Calculations on substitutional cobalt on the cadmium site in NaCl-type cadmium selenide (1 in every 16 substituted) with r²SCAN yield an a-axis length of 5.668 angstrom, a mean distance between the dopant and its 6 nearest neighbours of 2.500 angstrom and a volume change per atom of -1.228 %.